{"compound": "third transition state for cleavage of the Zr–O bond in the ZrO2 cluster model Zr(OH)3-OZr(OH)3 by H2PO4⁻ in aqueous solution", "system": "3 further explicit waters, etchant at 1 mol/L, a path on which the metal first binds the new group; at this point: Zr-O forms", "method": "ωB97M-V/SMD//B3LYP-D4", "Zr-O Wiberg bond order (bond to the leaving group)": 0.46, "intrinsic atomic orbital charge on the central Zr [e]": 1.78, "intrinsic atomic orbital charge on the leaving O [e]": -0.82, "Zr-O Wiberg bond order (forming bond)": 0.06}
{"compound": "second transition state in the aqueous cleavage of the Zr-O bond of Zr(OH)3-OZr(OH)3 (a cluster model of ZrO2) by HF2⁻ with NH4⁺", "system": "3 further explicit waters, etchant at 1 mol/L, its parts already together, a path on which the metal first binds the new group; at this point: 2 H transfers", "method": "ωB97M-V/SMD//B3LYP-D4", "Zr-O Wiberg bond order (bond to the leaving group)": 0.51, "intrinsic atomic orbital charge on the central Zr [e]": 1.77, "intrinsic atomic orbital charge on the leaving O [e]": -0.82}
{"compound": "the first transition state in the aqueous cleavage of the Zr-O bond of ZrF3-OZr(OH)3 (a cluster model of ZrO2) by HCl", "system": "3 further explicit waters, etchant at 1 mol/L, its parts already together, a path on which the metal first binds the new group; at this point: Zr-Cl forms", "method": "ωB97M-V/SMD//B3LYP-D4", "Zr-O Wiberg bond order (bond to the leaving group)": 0.62, "intrinsic atomic orbital charge on the central Zr [e]": 1.96, "intrinsic atomic orbital charge on the leaving O [e]": -0.80, "Zr-Cl Wiberg bond order (forming bond)": 0.09}